When substitutional phosphorus on the nitrogen site (P$_\text{N}$) (next to 3 Hf and 3 Zr) in trigonal HfZr$_{2}$CN$_{2}$ (P3m1) (doped with 25% phosphorus) is calculated with GGA-PBE, the a-axis length is 3.325 Å, the c-axis length is 8.319 Å, the average bond length at the dopant site (6 nearest neighbors) is 2.626 Å and the per-atom volume change ΔV/V$_{0}$ is 7.939 %.

We ran GGA-PBEsol on substitutional iodine on the tellurium site (I$_\text{Te}$) in a sheet of TiPtSe$_{3}$Te (1 of 6 replaced) and found that its a-axis length is 3.590 Å, its lattice parameter b is 6.070 Å, its distance between the outermost atomic planes is 3.816 Å, its average bond length at the dopant site (3 nearest neighbors) is 3.026 Å and its change in the in-plane area per atom is 0.019 %.

We ran GGA-PBE on substitutional antimony on the arsenic site (Sb$_\text{As}$) (next to 4 In) in trigonal In$_{3}$Ga$_{3}$P$_{4}$As$_{2}$ (P3m1) (1 of 6 replaced) and found that its a-axis length is 4.111 Å, its c-axis length is 20.44 Å, its average bond length at the dopant site (4 nearest neighbors) is 2.765 Å and its per-atom volume change ΔV/V$_{0}$ is 1.377 %.

When monoclinic ordered In$_{0.2}$Ga$_{0.8}$Sb (Cm) is calculated with GGA-PBEsol (remark: doubtful: the k-mesh, or the interpolation on it, may be too coarse), the a-axis length is 7.554 Å, the lattice parameter b is 4.412 Å and the c-axis length is 18.07 Å.

We ran GGA-PBEsol on substitutional aluminum on the silicon site (Al$_\text{Si}$) in cubic CoNi$_{3}$Si$_{8}$ (Pm$\bar{3}$m) (doped with 6.25% aluminum) and found that its a-axis length is 5.363 Å, its average bond length at the dopant site (4 nearest neighbors) is 2.365 Å and its per-atom volume change ΔV/V$_{0}$ is 0.379 %.

When cubic ordered Cd$_{0.75}$Zn$_{0.25}$Te (P$\bar{4}$3m) is calculated with GGA-PBE, the a-axis length is 6.516 Å, the theoretical density is 5.480 g cm⁻³, the average nearest-neighbor distance is 2.764 Å and the average distance from Te to its 4 nearest neighbors is 2.823 Å.

When cubic palladium diselenide (PdSe$_{2}$) (Pa$\bar{3}$) is calculated with GGA-PBE, the a-axis length is 6.270 Å, the theoretical density is 7.125 g cm⁻³, the average nearest-neighbor distance is 2.498 Å and the average distance from Se to its 4 nearest neighbors is 2.579 Å. In experiments on PdSe2 (distorted pyrite-type orthorhombic, Pbca), the density is 6.77 g/cm³.

We ran GGA-PBE on substitutional cobalt on the aluminum site (Co$_\text{Al}$) (next to 6 Al, 1 Cu and 4 Pt) in trigonal PtCuAl$_{3}$ (P$\bar{3}$m1) (1 of 18 replaced) and found that its a-axis length is 4.221 Å, its c-axis length is 10.19 Å, its average bond length at the dopant site (11 nearest neighbors) is 2.732 Å and its per-atom volume change ΔV/V$_{0}$ is -0.313 %.